DFT results

A B-for-Ga substitution complexed with a B-for-Ga substitution in wurtzite gallium(III) nitride (space group P63mc, #186) (most favourable atomic arrangement for each defect charge) was studied in DFT (r2SCAN) (remark: the pair may not be bound; not checked against measurements), where its V_rel (q = 0) equals -25.8 Å3, its rate of change of formation energy with (001) in-plane biaxial tensile strain at charge 0 equals 492 meV/%, its minimum ∂E_form/∂ε over orientations, uniaxial tension along [100] with lateral relaxation, charge state 0 equals 165 meV/% and its dE_f/dε for uniaxial stress ∥ [100] (ε > 0 in tension, q = 0, max. over orientations) equals 167 meV/%.
Within DD-r2SCAN, a Ti-for-Zr substitution in baddeleyite (zirconium oxide) (most favourable atomic arrangement for each defect charge) (remark: not checked against measurements) is found to have an Ω_rel for q = -1 with EF at the valence-band maximum of -1.2 Å3 and a relaxation volume ΔV_rel of the -1 charge state, Fermi energy at the conduction band edge of -1.5 Å3.
Within DFT (r2SCAN), the Co interstitial in monoclinic hafnium dioxide (space group P21/c, #14) (at the energy minimum of the migration path) (remark: a rival form or path lies close; not checked against measurements) is found to have a V_rel (q = 0) of 5.5 Å3.
Substitutional Ta in molybdenum (space group Im-3m, #229) was studied in DFT (r2SCAN), where its Ω_rel (supercell size: 216 sites) equals 2.0 Å3, its shortest defect–Mo distance equals 2.75 Å and its Bader charge of the Ta defect atom equals 0.61 e.
Within DFT (r2SCAN), Ge on Al's site next to a vacancy of O in alpha-Al2O3 (space group R-3c) (in its lowest form at each charge) (remark: not checked against measurements) is found to have an Ω_rel for q = -1 with EF at the valence-band maximum of 9.2 Å3, a relaxation volume ΔV_rel of the -1 charge state, Fermi energy at the conduction band edge of 1.3 Å3, a formation energy shift per percent of tensile biaxial (001) strain, q = -1, at EF = EV of -351 meV/%, a strain sensitivity of the defect formation energy under [100] uniaxial tensile stress, signed minimum over orientations (q = -1, Fermi level at VBM) of -129 meV/% and an upper limit over orientations of the formation energy vs. tensile strain slope, uniaxial stress along [100], charge -1, Fermi energy at the valence band edge of -114 meV/%.
Substitutional Se in silicon-I (most favourable atomic arrangement for each defect charge) was studied in DD-r2SCAN, where its Ω_rel for q = +2 with EF at the valence-band maximum equals 5.6 Å3, its relaxation volume ΔV_rel of the +2 charge state, Fermi energy at the conduction band edge equals 0.2 Å3, its formation energy shift per percent of tensile biaxial (001) strain, q = +2, at EF = EV equals -44 meV/% and its slope of defect formation energy vs. tensile strain, uniaxial stress along [110], charge +2, Fermi level at the valence band edge equals -21 meV/%.
Within hybrid DFT (HSE06), the Mn interstitial in zinc-blende Si0.5Ge0.5 (alloy with ordered site occupancies, in the most stable geometry found along its diffusion pathway) (remark: not checked against measurements) is found to have an Ω_rel for q = +1 with EF at the valence-band maximum of 9.5 Å3 and a relaxation volume ΔV_rel of the +1 charge state, Fermi energy at the conduction band edge of 6.7 Å3.
Within DD-r2SCAN, a vacancy of Si in ZrSiO4 (space group I41/amd) (in its lowest form at each charge) (remark: not checked against measurements) is found to have an Ω_rel for q = -4 with EF at the valence-band maximum of 14.2 Å3, a relaxation volume ΔV_rel of the -4 charge state, Fermi energy at the conduction band edge of -3.0 Å3, a formation energy shift per percent of tensile biaxial (001) strain, q = -4, at EF = EV of -169 meV/% and a slope of defect formation energy vs. tensile strain, uniaxial stress along [100], charge -4, Fermi level at the valence band edge of -80 meV/%.
Within DFT (r2SCAN), a P-for-Si substitution in tetragonal molybdenum disilicide (remark: not checked against measurements) is found to have a relaxation volume of -0.4 Å3, a strain derivative of the formation energy under tensile biaxial strain in the (001) plane of -26 meV/% and a formation energy change per unit tensile strain under [100] uniaxial stress of -10 meV/%.
Within RPBE, the B interstitial in θ-tantalum mononitride (space group P-6m2, #187) (at the energy minimum of the migration path) (remark: a rival form or path lies close; not checked against measurements) is found to have a relaxation volume of 11.1 Å3.
C on the Si site complexed with a F-for-C substitution in 4H-silicon carbide (space group P63mc, #186) (most favourable atomic arrangement for each defect charge) was studied in DD-r2SCAN (remark: not checked against measurements), where its Ω_rel for q = +1 with EF at the valence-band maximum equals -2.5 Å3, its relaxation volume ΔV_rel of the +1 charge state, Fermi energy at the conduction band edge equals -2.1 Å3, its formation energy shift per percent of tensile biaxial (001) strain, q = +1, at EF = EV equals -30 meV/%, its strain sensitivity of the defect formation energy under [100] uniaxial tensile stress, signed minimum over orientations (q = +1, Fermi level at VBM) equals -39 meV/% and its upper limit over orientations of the formation energy vs. tensile strain slope, uniaxial stress along [100], charge +1, Fermi energy at the valence band edge equals 40 meV/%.
Within DFT (r2SCAN), a missing Mg atom complexed with a missing O atom in B1 magnesia (most favourable atomic arrangement for each defect charge) (remark: not checked against measurements) is found to have an Ω_rel for q = -1 with EF at the valence-band maximum of 3.1 Å3 and a relaxation volume ΔV_rel of the -1 charge state, Fermi energy at the conduction band edge of -6.7 Å3.
The H interstitial in iridium (space group Fm-3m, #225) (lowest-energy site, H coordinated by 6 Ir) was studied in DFT (r2SCAN) (remark: rough, from a coarse k-mesh), where its relaxation volume equals 2.7 Å3.
C on Ge's site in diamond-cubic Ge (space group Fd-3m) (in its lowest form at each charge) was studied in DFT (r2SCAN), where its V_rel (q = 0) equals -27.0 Å3, its rate of change of formation energy with (001) in-plane biaxial tensile strain at charge 0 equals 157 meV/% and its strain derivative of the defect formation energy under uniaxial tension along [110], charge state 0 equals 77 meV/%.
Within DFT (r2SCAN), interstitial Au in alpha-quartz SiO2 (space group P3221) (in its lowest form at each charge) (remark: not checked against measurements) is found to have an Ω_rel for q = +1 with EF at the valence-band maximum of 21.4 Å3, a relaxation volume ΔV_rel of the +1 charge state, Fermi energy at the conduction band edge of 36.3 Å3, a formation energy shift per percent of tensile biaxial (001) strain, q = +1, at EF = EV of -100 meV/%, a strain sensitivity of the defect formation energy under [100] uniaxial tensile stress, signed minimum over orientations (q = +1, Fermi level at VBM) of -52 meV/% and an upper limit over orientations of the formation energy vs. tensile strain slope, uniaxial stress along [100], charge +1, Fermi energy at the valence band edge of -21 meV/%.
Substitutional Tc in cubic diamond (carbon) (most favourable atomic arrangement for each defect charge) was studied in hybrid DFT (HSE06), where its Ω_rel for q = +1 with EF at the valence-band maximum equals 13.1 Å3, its relaxation volume ΔV_rel of the +1 charge state, Fermi energy at the conduction band edge equals 13.9 Å3, its formation energy shift per percent of tensile biaxial (001) strain, q = +1, at EF = EV equals -676 meV/% and its slope of defect formation energy vs. tensile strain, uniaxial stress along [110], charge +1, Fermi level at the valence band edge equals -334 meV/%.
Interstitial C in rutile SnO2 (space group P42/mnm) (in the lowest form on its migration path) was studied in hybrid DFT (HSE06) (remark: a rival form or path lies close; not checked against measurements), where its Ω_rel for q = +4 with EF at the valence-band maximum equals 9.1 Å3 and its relaxation volume ΔV_rel of the +4 charge state, Fermi energy at the conduction band edge equals 44.3 Å3.
A Mo-for-Ga substitution in beta-gallia (most favourable atomic arrangement for each defect charge) was studied in DFT (r2SCAN) (remark: not checked against measurements), where its Ω_rel for q = +1 with EF at the valence-band maximum equals 4.9 Å3 and its relaxation volume ΔV_rel of the +1 charge state, Fermi energy at the conduction band edge equals 12.1 Å3.
Within DFT (PBEsol), substitutional Ga in hcp ruthenium metal (remark: this method missed its lab check) is found to have a relaxation volume of 0.9 Å3, a strain derivative of the formation energy under tensile biaxial strain in the (001) plane of 4 meV/% and a formation energy change per unit tensile strain under [100] uniaxial stress of 1 meV/%.
An Al-for-Y substitution complexed with the H interstitial in cubic yttrium(III) oxide (space group Ia-3, #206) (most favourable atomic arrangement for each defect charge) was studied in hybrid DFT (HSE06) (remark: not checked against measurements), where its Ω_rel for q = +1 with EF at the valence-band maximum equals -7.4 Å3, its relaxation volume ΔV_rel of the +1 charge state, Fermi energy at the conduction band edge equals -2.8 Å3, its lowest (most negative or least positive) strain derivative of the formation energy among defect orientations, (001) biaxial tension, charge state +1, Fermi level at the valence band maximum equals 45 meV/%, its max. slope of formation energy vs. (001) biaxial tensile strain across orientational variants of the defect, q = +1, EF = VBM equals 98 meV/%, its strain sensitivity of the defect formation energy under [110] uniaxial tensile stress, signed minimum over orientations (q = +1, Fermi level at VBM) equals -27 meV/% and its upper limit over orientations of the formation energy vs. tensile strain slope, uniaxial stress along [110], charge +1, Fermi energy at the valence band edge equals 70 meV/%.
An Os-for-In substitution in bixbyite indium sesquioxide (most favourable atomic arrangement for each defect charge) was studied in DD-r2SCAN (remark: not checked against measurements), where its Ω_rel for q = +2 with EF at the valence-band maximum equals -3.1 Å3 and its relaxation volume ΔV_rel of the +2 charge state, Fermi energy at the conduction band edge equals 8.3 Å3.
Within DFT (r2SCAN), a vacancy of Ca next to a vacancy of F in CaF2 (space group Fm-3m) (in its lowest form at each charge) (remark: not checked against measurements) is found to have a V_rel (q = 0) of 3.9 Å3.
Within DFT (r2SCAN), a Ti-for-Cu substitution in C16 copper dialuminide (remark: not checked against measurements) is found to have a relaxation volume of 11.5 Å3, a strain derivative of the formation energy under tensile biaxial strain in the (001) plane of -104 meV/% and a formation energy change per unit tensile strain under [100] uniaxial stress of -33 meV/%.
Within DD-r2SCAN, a missing O atom in B4 zinc(II) oxide (most favourable atomic arrangement for each defect charge) (remark: not checked against measurements) is found to have an Ω_rel for q = +2 with EF at the valence-band maximum of 14.0 Å3, a relaxation volume ΔV_rel of the +2 charge state, Fermi energy at the conduction band edge of 19.0 Å3, a formation energy shift per percent of tensile biaxial (001) strain, q = +2, at EF = EV of -180 meV/% and a slope of defect formation energy vs. tensile strain, uniaxial stress along [100], charge +2, Fermi level at the valence band edge of -49 meV/%.
Within DFT (r2SCAN), a Cu-for-vanadium substitution in vanadium disilicide (space group P6222, #180) is found to have an Ω_rel (supercell size: 243 sites) of 1.3 Å3, a shortest defect–Si distance of 2.52 Å and a Bader charge of the Cu defect atom of 0.00 e.
The Co interstitial in ordered Hf0.5Zr0.5O2 (space group Pc, #7) (alloy with ordered site occupancies, in the most stable geometry found along its diffusion pathway) was studied in DFT (PBEsol) (remark: a rival form or path lies close; not checked against measurements), where its V_rel (q = 0) equals 8.3 Å3.
Within DFT (r2SCAN), an Al-for-Nb substitution in niobium disilicide (space group P6222, #180) is found to have an Ω_rel (supercell size: 243 sites) of -0.6 Å3, a shortest defect–Si distance of 2.62 Å and a Bader charge of the Al defect atom of 1.98 e.
Within hybrid DFT (HSE06), the Ge interstitial in cubic gallium(III) arsenide (at the energy minimum of the migration path) (remark: the same calculation in r2SCAN missed its lab check) is found to have an Ω_rel for q = +2 with EF at the valence-band maximum of 22.7 Å3 and a relaxation volume ΔV_rel of the +2 charge state, Fermi energy at the conduction band edge of 60.2 Å3.
Within RPBE, the vacancy in tantalum metal (space group Im-3m, #229) (at the energy minimum of the migration path) (remark: the same calculation in PBEsol missed its lab check) is found to have a relaxation volume of -8.1 Å3.
Substitutional Cd in fcc copper was studied in DFT (PBEsol) (remark: this method missed its lab check), where its relaxation volume equals 8.1 Å3, its strain derivative of the formation energy under tensile biaxial strain in the (111) plane equals -108 meV/% and its formation energy change per unit tensile strain under [100] uniaxial stress equals -15 meV/%.
Within DD-r2SCAN, a Ge-for-Al substitution complexed with an O-for-N substitution in w-aluminum nitride (most favourable atomic arrangement for each defect charge) (remark: not checked against measurements) is found to have a V_rel (q = 0) of 5.4 Å3, a rate of change of formation energy with (001) in-plane biaxial tensile strain at charge 0 of -124 meV/%, a minimum ∂E_form/∂ε over orientations, uniaxial tension along [100] with lateral relaxation, charge state 0 of -76 meV/% and a dE_f/dε for uniaxial stress ∥ [100] (ε > 0 in tension, q = 0, max. over orientations) of 20 meV/%.
Within DFT (r2SCAN), substitutional Mg in body-centered cubic tungsten (remark: the same calculation in PBEsol missed its lab check) is found to have a relaxation volume of 0.3 Å3, a strain derivative of the formation energy under tensile biaxial strain in the (110) plane of -8 meV/% and a formation energy change per unit tensile strain under [100] uniaxial stress of -3 meV/%.